Simulation summary

(-111)-oriented β-ZrF4 surface, ligand transfer F* + SiCl3(CH3) → Cl* + SiFCl2(CH3), which hands Cl to a top Zr atom (originally bonded to 6 F), in-plane supercell area: 1.80 nm2 / transition-state theory on HSE06-D3(BJ)//r2SCAN+rVV10 (remark: r2SCAN+rVV10 missed its lab check on barriers) / log10 of the reaction rate per free site (s⁻¹) from the gas at 1 Torr and 150 °C -4.8 / log10 of the reaction rate per free site (s⁻¹) from the gas at 1 Torr and 250 °C -3.8 / log10 of the reaction rate per free site (s⁻¹) from the gas at 1 Torr and 350 °C -3.2 / log10 of the surface reaction rate constant in s⁻¹ at 150 °C, from the adsorbed state 0.0 / log10 of the surface reaction rate constant in s⁻¹ at 250 °C, from the adsorbed state 2.3 / log10 of the surface reaction rate constant in s⁻¹ at 350 °C, from the adsorbed state 3.8
the aqueous oxidation of the Si-Si bond of Si(AsH2)(SiH3)(OH)-SiH3 (a cluster model of silicon with arsenic) by H2O2, 3 further explicit waters, etchant at 1 mol/L, multistep oxidation / LC-ωPBE-D3(BJ)/SMD//B3LYP-D4 (remark: this method missed its lab check) / free energy of intermediate 1 (adduct) at 25 °C with respect to the separated reactants 88.9 kJ mol⁻¹ / G(INT2, adduct) − G(separated reactants) at 25 °C 81.8 kJ mol⁻¹ / Gibbs energy of the third transition state relative to the separated reactants (Si-O forms, Si-Si breaks, O-O breaks and 3 H transfers, 25 °C) 110.7 kJ/mol
Cl/NH-terminated β-Si3N4(0001) (6.0 Cl/nm², 6.0 NH/nm²), etch step (*N)2SiCl2 + HF(g) → (*N)SiCl2F + *NH (HF breaking the Si-N back bond; once the site has reacted with 1 HCl; the site also has a dative bond to *NH2), lateral cell size: 1.50 nm² / RPBE//r2SCAN+rVV10 (remark: r2SCAN+rVV10 missed its lab check on barriers; a barrierless path may exist; includes the relief of any strain from the step before) / barrier height ΔE‡ above the adsorbed pre-reaction complex 0.29 eV / E(TS) − E(separated reactants) 1.13 eV / overall activation energy (maximum energy increase from any state to any subsequent state) 1.16 eV
BN (F-43m), Ni on B's site, charge +1, spin 1, about Cs symmetry, nucleus: B with 4 N at 1.53 to 1.57 Å, 2.61 Å from the atom with the most spin, mean of 2 alike / r2SCAN on HSE06 geometries (remark: in a test radical the isotropic part was over 25% off the all-electron value) / ¹¹B isotropic HFCC -3.21 MHz / ¹¹B anisotropic hyperfine constant b (A∥ = a + 2b) 1.33 MHz